Calculated properties

crystal	symmetry	case	method	remark	result
orthorhombic HfTi2N(100) surface	Cmmm, orthorhombic	9.1 Å thick film	DFT-PBEsol	-	density of states within about 0.2 eV of the Fermi level 0.878 states/eV per atom
cubic VW3(110) surface	Fm-3m, cubic	8.8 Å thick film	DFT (LDA)	doubtful	density of states within about 0.2 eV of the Fermi level 0.673 states/eV per atom
rhombohedral SrZn2In(11-20) surface	R3m, rhombohedral	8.8 Å thick film	DFT-r2SCAN	doubtful	density of states within about 0.2 eV of the Fermi level 0.545 states/eV per atom
tetragonal Ti4CSb2	I4/mmm, tetragonal	-	DFT-PBEsol	-	density of states within about 0.2 eV of the Fermi level 0.936 states/eV per atom; shear modulus (Hill average) 41.99 GPa; Young's modulus (Hill average) 113.1 GPa; elastic constant C11 213.4 GPa; elastic constant C12 108.6 GPa; elastic constant C13 46.14 GPa